Relaxed structures from a DFT study of Cd on Ga's site at the Ga core of the 90° Shockley partial in GaAs (F-43m)

They can include metastable forms and reference structures, such as a clean host or a free molecule. Learned potentials proposed many of the starting structures, and made any amorphous part.

The defect in the dipole's cell (As288CdGa287, net moment 1 μB), relaxed in r2SCAN:
576
Lattice="19.6274 -19.6999 0.0151 21.968 19.6999 -0.0305 0 0 16.0337" pbc="T T T"
Ga 22.718 -15.991 0.012
As 15.682 -13.534 0.01
As 22.62 -13.535 0.007
Ga 18.003 -12.71 0.011
As 17.972 -10.251 0.008
As 10.985 -10.245 0.022
Ga 20.291 -9.434 0.006
As 20.33 -6.975 0.006
As 27.203 -6.987 -0.001
Ga 22.645 -6.15 0.002
Ga 29.507 -6.2 0.018
Ga 8.588 -6.083 0.02
Ga 15.71 -6.144 0.001
As 22.771 -3.69 0
As 29.564 -3.742 0.012
As 8.408 -3.642 0.027
Ga 3.802 -2.866 0.016
Ga 18.193 -2.877 0
Ga 25.088 -2.86 -0.007
As 18.525 -0.429 -0.002
Ga 1.107 0.417 0.019
As 35.444 2.827 0.003
As 21.137 2.869 -0.006
Ga 16.624 3.732 -0.005
Ga 23.468 3.708 -0.008
Ga 37.757 3.71 -0.012
As 30.603 6.111 0.031
As 16.699 6.171 0.003
As 23.578 6.162 -0.003
Ga 18.995 6.982 -0.003
Ga 25.908 6.977 0.002
Ga 32.94 6.967 0
As 12.132 9.41 -0.012
As 19.018 9.431 0.002
As 25.943 9.436 -0.001
Ga 14.428 10.202 0.026
Ga 21.316 10.261 -0.006
Ga 28.269 10.262 0.011
As 21.278 12.717 -0.01
As 28.245 12.723 -0.004
Ga 16.687 13.461 -0.009
Ga 23.582 13.543 -0.012
As 23.464 15.999 -0.021
Ga 18.846 16.797 -0.02
As 3.45 -0.411 0.073
Ga 7.888 0.497 0.058
Ga 30.586 3.626 0.085
As 14.404 12.641 0.068
Ga 31.873 -3.015 0.215
Ga 13.875 0.583 0.224
As 32.429 -0.626 0.724
Ga 11.571 0.609 1.351
As 34.723 -0.617 1.742
As 28.791 -0.472 1.948
Ga 24.325 0.429 1.931
As 10.946 2.943 1.912
Ga 8.699 7.016 1.946
As 16.981 -16.819 2.011
Ga 19.285 -15.985 2.015
As 19.17 -13.534 2.012
As 26.037 -13.486 1.994
Ga 14.475 -12.745 2.016
Ga 21.475 -12.713 2.01
As 14.471 -10.267 2.01
As 21.441 -10.258 2.007
As 28.305 -10.254 1.989
Ga 30.615 -9.508 2.002
Ga 9.821 -9.372 2.028
Ga 16.805 -9.436 2.016
Ga 23.741 -9.429 2.007
As 30.607 -7.081 2.007
As 16.849 -6.969 2.02
As 23.772 -6.977 2.005
As 9.844 -6.881 2.013
Ga 19.183 -6.154 2.012
Ga 26.076 -6.172 2.001
Ga 12.222 -6.08 1.984
As 4.991 -3.666 2.043
As 19.317 -3.693 2.016
As 26.171 -3.715 1.997
As 12.352 -3.639 1.964
Ga 35.105 -3.036 2.007
Ga 14.717 -2.861 2.02
Ga 21.649 -2.858 2
Ga 28.473 -2.93 2.012
As 21.97 -0.409 1.982
Ga 17.47 0.412 2.016
Ga 39.272 0.43 1.97
As 4.229 2.875 2.002
As 17.705 2.865 2.001
As 24.635 2.876 1.986
Ga 34.155 3.578 2.008
Ga 20.012 3.696 2
Ga 27.008 3.675 1.997
Ga 6.473 3.78 1.976
Ga 13.201 3.808 1.977
As 27.088 6.143 2
As 34.102 6.077 1.995
As 13.263 6.229 2.001
As 20.122 6.151 2.002
Ga 15.568 6.976 2.009
Ga 22.431 6.986 2.001
Ga 29.437 6.952 2.041
As 15.577 9.413 2.025
As 22.469 9.444 2.001
As 29.467 9.438 2.014
Ga 17.867 10.235 2.007
Ga 24.784 10.272 2.001
As 17.829 12.684 2.007
As 24.758 12.732 1.997
Ga 20.114 13.521 1.996
Ga 27.078 13.573 2.001
As 19.999 15.974 1.984
Ga 22.278 16.814 1.982
As 21.958 19.272 1.983
Ga 32.891 -6.304 2.115
Ga 7.309 -2.797 2.056
As 15.171 -0.423 2.057
Ga 4.646 0.428 2.064
As 31.708 2.775 2.137
As 32.855 -3.872 2.239
As 7.029 -0.33 2.187
Ga 31.035 0.401 2.452
As 11.767 -0.385 3.658
Ga 11.224 -2.794 3.933
As 38.074 -0.432 3.913
Ga 27.646 0.409 3.902
Ga 35.692 0.416 3.879
Ga 9.846 3.818 3.94
As 9.839 6.245 3.947
As 20.435 -16.825 4.018
Ga 22.725 -15.993 4.023
As 15.678 -13.547 4.015
As 22.616 -13.542 4.015
Ga 18 -12.721 4.015
Ga 24.903 -12.711 4.013
As 10.984 -10.259 4.026
As 17.976 -10.263 4.013
As 24.864 -10.267 4.01
Ga 27.16 -9.475 3.998
Ga 13.318 -9.412 4.021
Ga 20.293 -9.441 4.011
As 20.335 -6.984 4.01
As 27.161 -7.042 4.005
As 13.349 -6.939 4.011
Ga 29.469 -6.333 4.011
Ga 22.645 -6.151 4.007
Ga 15.698 -6.124 4.03
Ga 8.681 -5.996 4.022
As 29.463 -3.918 3.999
As 36.234 -3.77 4.032
As 22.768 -3.696 4.002
As 8.702 -3.489 4.018
Ga 3.763 -2.88 4.029
Ga 18.19 -2.858 4.029
Ga 25.08 -2.873 3.997
As 3.439 -0.423 4.016
As 25.347 -0.419 3.971
Ga 1.124 0.421 3.994
Ga 20.86 0.422 4.014
As 28.148 2.832 4.024
As 14.282 2.868 3.962
As 21.149 2.872 4
As 35.414 2.858 3.996
As 7.566 3.003 3.99
Ga 16.577 3.682 4.003
Ga 23.482 3.705 3.993
Ga 37.754 3.697 3.978
As 16.677 6.136 4.012
As 23.593 6.166 3.999
Ga 32.94 6.949 4.008
Ga 12.134 7.015 4.004
Ga 18.977 6.959 4.005
Ga 25.925 6.991 4.001
As 12.128 9.442 4.009
As 19.008 9.411 4.007
As 25.97 9.46 4.001
Ga 14.437 10.191 4.038
Ga 21.306 10.249 4.005
Ga 28.302 10.307 4.009
As 21.269 12.704 4.001
As 28.31 12.79 3.998
Ga 16.687 13.479 4.019
Ga 23.57 13.53 3.998
As 23.438 15.984 3.994
Ga 18.848 16.816 3.981
As 15.829 -3.657 4.057
As 18.507 -0.408 4.062
Ga 14.054 0.398 4.056
Ga 30.569 3.616 4.132
As 30.596 6.101 4.073
As 14.422 12.62 4.078
Ga 31.671 -3.042 4.242
Ga 8.058 0.61 4.274
As 31.155 -0.637 4.769
Ga 10.301 0.595 5.323
As 28.852 -0.62 5.761
As 34.777 -0.48 5.927
Ga 39.248 0.417 5.927
As 10.934 2.92 5.906
As 16.958 -16.829 6.015
Ga 19.269 -15.999 6.02
As 19.161 -13.545 6.021
As 26.04 -13.5 6.026
Ga 14.514 -12.714 6.024
Ga 21.467 -12.723 6.02
As 14.496 -10.253 6.017
As 21.434 -10.268 6.017
As 28.306 -10.255 6.004
Ga 30.609 -9.485 6.03
Ga 9.822 -9.389 6.03
Ga 16.825 -9.432 6.019
Ga 23.732 -9.438 6.011
As 30.604 -7.055 6.038
As 16.87 -6.974 6.017
As 23.76 -6.99 6.012
As 9.832 -6.899 6.028
Ga 19.2 -6.156 6.015
Ga 26.063 -6.2 6.01
Ga 12.186 -6.062 6.014
As 26.134 -3.754 6.009
As 5 -3.697 6.015
As 19.342 -3.7 6.016
As 12.24 -3.572 6.033
Ga 28.431 -3.025 5.984
Ga 21.668 -2.862 6.012
Ga 35.076 -2.945 6.017
Ga 7.315 -2.817 6.006
As 21.982 -0.413 6.011
Ga 24.301 0.442 5.994
As 4.229 2.877 6.013
As 17.693 2.862 6.011
As 24.618 2.886 6.006
Ga 13.224 3.711 5.974
Ga 20.01 3.687 6.003
Ga 26.974 3.703 6
Ga 34.233 3.692 6.038
Ga 6.492 3.759 6.02
As 20.121 6.146 6.008
As 13.253 6.16 5.991
As 27.076 6.163 6.013
As 34.155 6.153 6.011
Ga 8.702 7.008 5.968
Ga 15.551 6.955 6.018
Ga 22.432 6.977 6.004
Ga 29.421 6.978 6.049
As 15.572 9.397 6.038
As 22.468 9.435 6.006
As 29.459 9.454 6.022
Ga 17.866 10.218 6.012
Ga 24.784 10.259 6.005
As 17.837 12.664 6.01
As 24.752 12.717 6
Ga 20.114 13.527 6.003
Ga 27.07 13.548 5.997
As 19.997 15.984 5.992
Ga 22.278 16.823 5.995
As 21.971 19.283 5.964
Ga 32.899 -6.292 6.092
Ga 14.654 -2.794 6.061
As 6.75 -0.404 6.086
Ga 4.469 0.415 6.051
Ga 17.325 0.415 6.069
As 32.866 -3.858 6.172
As 14.935 -0.341 6.199
As 31.907 2.825 6.152
Ga 32.551 0.444 6.46
As 10.193 -0.393 7.634
Ga 10.821 -2.782 7.919
As 25.506 -0.416 7.935
Ga 27.898 0.422 7.896
Ga 35.929 0.391 7.883
Ga 9.866 3.77 7.926
As 20.428 -16.827 8.026
Ga 22.718 -15.996 8.025
As 15.685 -13.544 8.028
As 22.621 -13.539 8.023
Ga 18.004 -12.716 8.028
Ga 24.901 -12.675 8.015
As 17.978 -10.258 8.025
As 10.983 -10.25 8.04
As 24.877 -10.232 8.016
Ga 13.321 -9.422 8.017
Ga 20.295 -9.437 8.022
Ga 27.18 -9.432 8.006
As 13.364 -6.95 7.995
As 20.337 -6.979 8.022
As 27.203 -6.986 8.016
Ga 29.507 -6.2 8.035
Ga 8.603 -6.115 8.036
Ga 15.713 -6.147 8.019
Ga 22.65 -6.149 8.019
As 36.222 -3.797 8.005
As 8.505 -3.658 8.036
As 15.848 -3.69 8.014
As 22.782 -3.689 8.016
As 29.564 -3.742 8.029
Ga 3.813 -2.869 8.032
Ga 18.204 -2.873 8.017
Ga 25.096 -2.859 8.009
As 18.535 -0.426 8.015
As 38.224 -0.438 7.966
Ga 1.103 0.414 8.035
Ga 20.854 0.423 7.999
As 35.443 2.826 8.021
As 7.623 2.88 7.998
As 21.14 2.872 8.011
As 28.184 2.861 7.982
As 14.356 2.996 8.008
Ga 16.638 3.748 8.015
Ga 23.47 3.71 8.009
Ga 37.758 3.703 8.005
As 30.602 6.11 8.048
As 9.837 6.204 7.962
As 16.708 6.183 8.022
As 23.581 6.165 8.014
Ga 12.134 6.977 7.993
Ga 19.002 6.99 8.014
Ga 25.911 6.98 8.019
Ga 32.94 6.962 8.017
As 12.131 9.408 8.004
As 19.022 9.436 8.019
As 25.948 9.44 8.016
Ga 14.427 10.202 8.042
Ga 21.319 10.264 8.011
Ga 28.275 10.265 8.028
As 21.28 12.719 8.007
As 28.25 12.729 8.012
Ga 16.686 13.461 8.008
Ga 23.584 13.543 8.005
As 23.472 15.998 7.995
Ga 18.841 16.797 7.997
As 3.444 -0.418 8.089
Ga 7.903 0.398 8.067
Ga 30.585 3.625 8.102
As 14.402 12.641 8.085
Ga 31.873 -3.015 8.232
Ga 13.888 0.612 8.283
As 32.429 -0.626 8.741
Ga 11.64 0.604 9.315
As 34.722 -0.617 9.759
As 12.251 -3.57 9.854
Ga 24.329 0.431 9.947
As 10.965 2.928 9.91
As 16.981 -16.821 10.029
Ga 19.285 -15.987 10.031
As 19.171 -13.536 10.03
As 26.04 -13.501 10.002
Ga 14.476 -12.754 10.03
Ga 21.475 -12.714 10.025
As 14.477 -10.278 10.021
As 21.443 -10.26 10.024
As 28.304 -10.254 10.004
Ga 30.614 -9.509 10.017
Ga 9.822 -9.383 10.05
Ga 16.809 -9.442 10.029
Ga 23.741 -9.428 10.022
As 30.606 -7.081 10.024
As 16.856 -6.975 10.031
As 23.774 -6.977 10.022
As 9.834 -6.892 10.038
Ga 19.19 -6.157 10.025
Ga 26.077 -6.17 10.018
Ga 12.19 -6.054 9.963
As 5.025 -3.668 10.046
As 19.334 -3.697 10.023
As 26.173 -3.714 10.016
Ga 35.103 -3.037 10.025
Ga 21.661 -2.857 10.013
Ga 28.474 -2.93 10.03
Ga 14.696 -2.819 9.994
As 28.79 -0.472 9.964
As 21.976 -0.407 9.998
Ga 17.498 0.408 10.045
Ga 39.273 0.428 9.989
As 4.232 2.872 10.013
As 17.715 2.866 10.019
As 24.636 2.877 10.003
Ga 34.154 3.577 10.026
Ga 20.017 3.698 10.019
Ga 27.008 3.675 10.014
Ga 6.483 3.759 9.971
Ga 13.208 3.816 9.986
As 27.088 6.144 10.017
As 34.101 6.076 10.013
As 13.267 6.235 10.018
As 20.126 6.153 10.019
Ga 8.697 7.015 9.959
Ga 15.572 6.981 10.026
Ga 22.434 6.988 10.019
As 15.579 9.417 10.042
As 22.472 9.446 10.018
As 29.465 9.437 10.033
Ga 17.869 10.238 10.024
Ga 24.787 10.273 10.019
As 17.83 12.686 10.023
As 24.762 12.733 10.013
Ga 20.115 13.522 10.013
Ga 27.082 13.571 10.021
As 19.998 15.975 9.998
Ga 22.277 16.814 9.994
As 21.959 19.271 10.002
Ga 32.89 -6.304 10.132
Ga 7.354 -2.802 10.093
As 15.207 -0.404 10.075
Ga 4.64 0.423 10.076
Ga 29.437 6.951 10.058
As 7.02 -0.345 10.206
As 31.707 2.775 10.155
As 32.853 -3.873 10.257
Ga 31.033 0.4 10.469
As 11.741 -0.361 11.653
Ga 11.23 -2.772 11.925
As 38.074 -0.432 11.931
Ga 27.646 0.409 11.92
Ga 35.692 0.416 11.896
Ga 9.846 3.812 11.929
As 20.436 -16.825 12.034
Ga 22.725 -15.991 12.032
As 15.678 -13.547 12.032
As 22.616 -13.542 12.029
Ga 18.001 -12.72 12.031
Ga 24.903 -12.711 12.018
As 10.985 -10.257 12.047
As 17.976 -10.263 12.03
As 24.864 -10.267 12.022
Ga 27.16 -9.475 12.014
Ga 13.317 -9.405 12.012
Ga 20.293 -9.441 12.027
As 20.335 -6.984 12.027
As 27.161 -7.042 12.022
As 13.346 -6.929 11.984
Ga 29.469 -6.334 12.028
Ga 22.645 -6.151 12.023
Ga 15.697 -6.121 12.029
As 29.463 -3.918 12.018
As 36.234 -3.77 12.048
As 15.832 -3.656 12.021
As 22.768 -3.695 12.02
Ga 3.768 -2.88 12.029
Ga 18.193 -2.858 12.019
Ga 25.08 -2.872 12.015
As 3.447 -0.422 12.035
As 25.347 -0.419 11.989
Ga 1.128 0.422 12.013
Ga 20.874 0.422 12.036
As 28.148 2.832 12.041
As 14.283 2.867 11.972
As 21.152 2.873 12.019
As 35.415 2.858 12.013
As 7.561 3.008 12.002
Ga 16.577 3.681 12.015
Ga 23.484 3.706 12.012
Ga 37.755 3.697 11.995
As 16.679 6.136 12.027
As 9.839 6.242 11.956
As 23.595 6.167 12.017
Ga 12.134 7.016 12.018
Ga 18.978 6.96 12.021
Ga 25.926 6.992 12.019
Ga 32.941 6.951 12.027
As 12.127 9.443 12.026
As 19.009 9.412 12.023
As 25.971 9.461 12.019
Ga 21.306 10.25 12.021
Ga 28.303 10.308 12.03
As 21.27 12.705 12.017
As 28.311 12.791 12.02
Ga 16.687 13.479 12.035
Ga 23.572 13.531 12.013
As 23.442 15.985 11.999
Ga 18.848 16.816 11.997
Ga 8.682 -5.993 12.053
As 8.709 -3.487 12.065
As 18.529 -0.411 12.084
Ga 14.043 0.394 12.057
Ga 30.569 3.616 12.15
As 30.596 6.102 12.091
Ga 14.437 10.192 12.054
As 14.421 12.621 12.095
Ga 31.67 -3.042 12.261
Ga 8.035 0.614 12.283
As 31.155 -0.638 12.787
Ga 10.282 0.633 13.319
As 28.852 -0.62 13.778
As 12.333 -3.608 13.935
As 34.776 -0.48 13.944
Ga 39.249 0.418 13.945
As 10.934 2.945 13.912
As 16.959 -16.827 14.033
Ga 19.271 -15.997 14.037
As 19.161 -13.542 14.039
As 26.036 -13.483 14.037
Ga 14.512 -12.703 14.036
Ga 21.468 -12.722 14.036
As 21.432 -10.267 14.035
As 28.308 -10.255 14.019
As 14.49 -10.239 14.023
Ga 30.61 -9.484 14.047
Ga 16.82 -9.426 14.032
Ga 23.732 -9.439 14.026
As 16.862 -6.968 14.027
As 23.758 -6.99 14.03
Ga 19.193 -6.153 14.029
Ga 26.062 -6.201 14.028
Ga 12.213 -6.057 13.997
As 26.131 -3.754 14.028
As 4.971 -3.694 14.022
As 19.328 -3.698 14.025
Ga 28.429 -3.025 14.002
Ga 21.659 -2.864 14.026
Ga 35.078 -2.945 14.035
Ga 7.28 -2.824 14.043
Ga 14.679 -2.826 14.032
As 21.985 -0.415 14.034
Ga 24.303 0.441 14.014
As 4.224 2.886 14.027
As 17.69 2.859 14.025
As 24.619 2.886 14.025
Ga 13.225 3.719 13.978
Ga 20.008 3.686 14.02
Ga 26.975 3.704 14.018
Ga 6.48 3.783 14.022
As 20.119 6.145 14.025
As 13.254 6.165 14.007
As 27.078 6.164 14.031
As 34.155 6.156 14.029
Ga 8.705 7.007 13.98
Ga 15.552 6.957 14.032
Ga 22.431 6.976 14.021
As 22.467 9.434 14.023
As 29.462 9.458 14.041
Ga 17.867 10.218 14.028
Ga 24.782 10.258 14.022
As 17.838 12.664 14.027
As 24.75 12.717 14.017
Ga 20.115 13.527 14.019
Ga 27.068 13.551 14.017
As 20.001 15.985 14.006
Ga 22.283 16.824 14.006
As 21.974 19.284 13.981
Ga 9.823 -9.372 14.051
As 30.605 -7.054 14.056
As 9.844 -6.881 14.054
Ga 32.899 -6.292 14.109
As 6.761 -0.397 14.118
Ga 4.476 0.428 14.07
Ga 17.327 0.414 14.079
Ga 34.234 3.694 14.055
Ga 29.422 6.981 14.066
As 15.573 9.399 14.055
As 32.867 -3.858 14.19
As 14.937 -0.363 14.191
As 31.908 2.827 14.169
Ga 32.55 0.445 14.476
As 10.147 -0.302 15.644
Ga 27.899 0.422 15.914
Ga 35.929 0.392 15.899
Ga 9.867 3.776 15.942
As 20.429 -16.826 16.043
Ga 24.899 -12.67 16.034
As 24.877 -10.228 16.033
Ga 13.322 -9.412 16.031
Ga 27.182 -9.434 16.023
As 13.363 -6.945 16.008
As 36.225 -3.797 16.021
As 15.842 -3.688 16.03
Cd 10.9 -2.814 15.969
As 25.507 -0.418 15.954
As 38.224 -0.438 15.982
Ga 20.847 0.421 16.017
As 7.597 2.944 16.017
As 28.185 2.861 15.999
As 14.33 2.977 16.022
As 9.836 6.21 15.98
Ga 12.135 6.979 16.01
